We ran ωB97M-V//PBE0-D3(BJ) on the gas-phase reaction SeHMe → Se + CH4 (remark: not checked against measurements) and found that its reaction enthalpy at 298 K is 134.8 kJ/mol, its Gibbs energy of reaction at 298 K and 1 bar is 106 kJ/mol, its Gibbs energy of reaction at 500 K and 1 bar is 87 kJ/mol and its Gibbs energy of reaction at 700 K and 1 bar is 68 kJ/mol.
When the gas-phase reaction NH3 + SiH(OSiH3)3 → H2 + Si(NH2)(OSiH3)3 (second reactant: a molecular model of a hydride; surface modeled: silica) is calculated with ωB97M-V//ωB97X-D3(BJ) (remark: not checked against measurements), the reaction enthalpy at 298 K is -64.2 kJ/mol, the Gibbs energy of reaction at 100 °C and 1 bar is -58.5 kJ/mol, the Gibbs energy of reaction at 200 °C and 1 bar is -57.4 kJ/mol, the Gibbs energy of reaction at 300 °C and 1 bar is -56.7 kJ/mol and the Gibbs energy of reaction at 400 °C and 1 bar is -56.2 kJ/mol.
We ran rev-vdW-DF2//PBE0-D3(BJ) on the gas-phase reaction CpH → Cp + H and found that its reaction enthalpy at 298 K is 341.6 kJ/mol.
When the gas-phase reaction BiH2(NCO) → BiH + HNCO is calculated with r²SCAN-D4//PBE0-D3(BJ) (remark: not checked against measurements; spin-orbit coupling is treated only roughly), the reaction enthalpy at 298 K is 18.7 kJ/mol.
We ran ωB97M-V//ωB97X-D3(BJ) on the gas-phase protolysis IrCp(CO)2 + HCl → IrCl(CO)2 + CpH (remark: this method missed its lab check on transition metals' reaction enthalpies) and found that its reaction enthalpy at 298 K is 104.6 kJ/mol, its Gibbs energy of reaction at 100 °C and 1 bar is 87.7 kJ/mol, its Gibbs energy of reaction at 200 °C and 1 bar is 83.3 kJ/mol, its Gibbs energy of reaction at 300 °C and 1 bar is 79.0 kJ/mol and its Gibbs energy of reaction at 400 °C and 1 bar is 75.0 kJ/mol.
We ran PW6B95-D3(BJ)//ωB97X-D3(BJ) on the gas-phase reaction Ru(tmm)(CO)2 + Si(CH3)(OSiH3)3 → Ru(Si(OSiH3)3)(CH3)(tmm)(CO)2 (second reactant: a molecular model of a methyl; surface modeled: a low-k organosilicate; tmm: trimethylenemethane) (remark: not checked against measurements; the pair has a much lower bound form, so the molecule may stay on the site instead) and found that its reaction enthalpy at 298 K is -4.1 kJ/mol.
We ran r²SCAN-D4//PBE0-D3(BJ) on the gas-phase reaction InH2(OiPr) → InH3 + Me2CO (remark: not checked against measurements) and found that its reaction enthalpy at 298 K is 88.4 kJ/mol.
We ran ωB97M-V//ωB97X-D3(BJ) on the formation of RhH2(acac)(cod) from Rh(acac)(cod) and H2 by gas-phase oxidative addition (acac: acetylacetonate, cod: 1,5-cyclooctadiene) (remark: this method missed its lab check on transition metals' reaction enthalpies; a species has a lower, rearranged form) and found that its reaction enthalpy at 298 K is 50.2 kJ/mol, its Gibbs energy of reaction at 100 °C and 1 bar is 91.4 kJ/mol, its Gibbs energy of reaction at 200 °C and 1 bar is 103.1 kJ/mol, its Gibbs energy of reaction at 300 °C and 1 bar is 114.9 kJ/mol and its Gibbs energy of reaction at 400 °C and 1 bar is 126.9 kJ/mol.
When the gas-phase reaction Ru(acac)3 + HF → RuF(acac)2 + Hacac (acac: acetylacetonato) is calculated with ωB97M(2)//PBE0-D3(BJ) (remark: not checked against measurements), the reaction enthalpy at 298 K is 139.1 kJ/mol.
When the gas-phase oxidative-addition pathway from Ru(CO)3 + SiH2Cl2 to RuH(SiHCl2)(CO)3 is calculated with ωB97M-V//ωB97X-D3(BJ) (remark: this method missed its lab check on transition metals' reaction enthalpies), the reaction enthalpy at 298 K is -195.3 kJ/mol, the Gibbs energy of reaction at 100 °C and 1 bar is -127.8 kJ/mol, the Gibbs energy of reaction at 200 °C and 1 bar is -109.1 kJ/mol, the Gibbs energy of reaction at 300 °C and 1 bar is -90.5 kJ/mol and the Gibbs energy of reaction at 400 °C and 1 bar is -72.1 kJ/mol.
We ran PBE0-D3(BJ)//ωB97X-D3(BJ) on the gas-phase reaction Si(OCH3)3(CH2CH2CH3) + Si(OH)2(OSiH3)2 → Si(OCH3)2(CH2CH2CH3)(OSi(OH)(OSiH3)2) + CH3OH (second reactant: a molecular model of a geminal silanol; surface modeled: silica) (remark: not checked against measurements) and found that its reaction enthalpy at 298 K is -36.6 kJ/mol.
We ran PBE0-D3(BJ) on the gas-phase reaction YCl3 + H2O → YCl2(OH) + HCl (remark: not checked against measurements) and found that its reaction enthalpy at 298 K is 40.5 kJ/mol and its reaction entropy at 298 K and 1 bar is 8 J/(mol K).
When the gas-phase reaction Pd(hfac)2 + HF → PdF(hfac) + Hhfac (hfac: hexafluoroacetylacetonato) is calculated with ωB97M(2)//PBE0-D3(BJ) (remark: not checked against measurements), the reaction enthalpy at 298 K is 188.0 kJ/mol.
When the gas-phase ligand exchange Cu(P(CH3)3)Cp + AlH3 → CuH(P(CH3)3) + AlH2Cp is calculated with PBE0-D3(BJ)//ωB97X-D3(BJ) (remark: not checked against measurements), the reaction enthalpy at 298 K is 27.0 kJ/mol.
We ran CCSD(T)//ωB97X-D3(BJ) on the gas-phase ligand exchange NbBr5 + Zn(C2H5)2 → Nb(C2H5)Br4 + Zn(C2H5)Br (remark: not checked against measurements) and found that its reaction enthalpy at 298 K is -67.4 kJ/mol.
When gas-phase ligand exchange between WF6 and AlH(CH3)2 to form WHF5 and Al(CH3)2F is calculated with CCSD(T)//ωB97X-D3(BJ) (remark: not checked against measurements), the reaction enthalpy at 298 K is -31.5 kJ/mol.
We ran r²SCAN+rVV10//PBE0-D3(BJ) on the gas-phase reaction MoBr3 → MoBr2 + Br (remark: not checked against measurements) and found that its reaction enthalpy at 298 K is 334.3 kJ/mol.
We ran CCSD(T)//PBE0-D3(BJ) on the gas-phase reaction MoF4 + H2 → MoHF3 + HF (remark: not checked against measurements) and found that its reaction enthalpy at 298 K is 52.5 kJ/mol.
When the gas-phase oxidative-addition pathway from PtCl2(CO) + H2 to PtH2Cl2(CO) is calculated with r²SCAN-D4//ωB97X-D3(BJ) (remark: the same calculation in ωB97M-V missed its lab check on transition metals' reaction enthalpies; a species has a lower, rearranged form), the reaction enthalpy at 298 K is -5.6 kJ/mol.
When the gas-phase addition Nb((CH3)3CN)(N(CH3)2)3 + SiH4 → Nb((CH3)3CNH)(N(CH3)2)3(SiH3) is calculated with PW6B95-D3(BJ)//ωB97X-D3(BJ) (remark: not checked against measurements), the reaction enthalpy at 298 K is 31.3 kJ/mol.
When the gas-phase addition MoO2Cl2 + BCl3 → MoO(BCl2O)Cl3 is calculated with ωB97M-V//ωB97X-D3(BJ) (remark: not checked against measurements), the reaction enthalpy at 298 K is -39.5 kJ/mol, the Gibbs energy of reaction at 100 °C and 1 bar is 23.7 kJ/mol, the Gibbs energy of reaction at 200 °C and 1 bar is 41.6 kJ/mol, the Gibbs energy of reaction at 300 °C and 1 bar is 59.4 kJ/mol and the Gibbs energy of reaction at 400 °C and 1 bar is 77.2 kJ/mol.
We ran ωB97M(2)//PBE0-D3(BJ) on the gas-phase reaction Fe(acac)3 + H2O → Fe(OH)(acac)2 + Hacac (acac: acetylacetonato) (remark: not checked against measurements; a ground state's spin is unsure) and found that its reaction enthalpy at 298 K is 60.1 kJ/mol.
When the gas-phase reaction RuOF4 → RuF4 + O is calculated with r²SCAN+rVV10//PBE0-D3(BJ) (remark: not checked against measurements), the reaction enthalpy at 298 K is 378.5 kJ/mol.
We ran PBE0-D3(BJ) on the gas-phase reaction WF5 + SiH4 → WHF4 + SiH3F (remark: not checked against measurements) and found that its reaction enthalpy at 298 K is -22.0 kJ/mol and its reaction entropy at 298 K and 1 bar is 8 J/(mol K).
We ran PBE0-D3(BJ) on the gas-phase reaction Al(C2H5)2(dmap) → Al(dmap) + CH3CH2CH2CH3 (dmap: 1-dimethylamino-2-propoxide) (remark: not checked against measurements) and found that its reaction enthalpy at 298 K is 131.3 kJ/mol and its reaction entropy at 298 K and 1 bar is 173 J/(mol K).
When the gas-phase reaction HfCp2(OiPr)2 → HfCp2(OH)(OiPr) + propene is calculated with PBE0-D3(BJ) (remark: not checked against measurements), the reaction enthalpy at 298 K is 80.2 kJ/mol and the reaction entropy at 298 K and 1 bar is 193 J/(mol K).
We ran rev-vdW-DF2//PBE0-D3(BJ) on the gas-phase reaction SiH3N(C(CH3)(NCH3))(CH3) → SiH3NC(CH3)(NCH3) + CH3 (remark: not checked against measurements; a species has a lower, rearranged form) and found that its reaction enthalpy at 298 K is 334.5 kJ/mol.
When the gas-phase abstraction Cu(iPr-amd) + H → Cu(CH3CH(CH2)NC(CH3)NCH(CH3)CH3) + H2 (iPr-amd: N,N'-diisopropylacetamidinate) is calculated with PW6B95-D3(BJ)//ωB97X-D3(BJ) (remark: the same calculation in ωB97M-V missed its lab check on transition metals' reaction enthalpies), the reaction enthalpy at 298 K is -46.2 kJ/mol.
When the gas-phase reaction Ni(PF3)4 → Ni(PF3)3 + PF3 is calculated with rev-vdW-DF2//PBE0-D3(BJ) (remark: the same calculation in ωB97M-V missed its lab check), the reaction enthalpy at 298 K is 135.3 kJ/mol.
When the gas-phase reaction Ir(EtCp)(chd) + NH3 → Ir(NH2)(chd) + EtCpH (chd: 1,3-cyclohexadiene) is calculated with ωB97M-V//PBE0-D3(BJ) (remark: not checked against measurements), the reaction enthalpy at 298 K is 203.4 kJ/mol, the Gibbs energy of reaction at 298 K and 1 bar is 189 kJ/mol, the Gibbs energy of reaction at 500 K and 1 bar is 178 kJ/mol and the Gibbs energy of reaction at 700 K and 1 bar is 167 kJ/mol.
When the gas-phase reaction AlH2Cl → AlCl + H2 is calculated with CCSD(T)//PBE0-D3(BJ) (remark: not checked against measurements), the reaction enthalpy at 298 K is 66.3 kJ/mol.
We ran CCSD(T)//PBE0-D3(BJ) on the gas-phase reaction CH3NCHC(CH2)OH → CH2C(OH)CHN + CH3 and found that its reaction enthalpy at 298 K is 331.0 kJ/mol.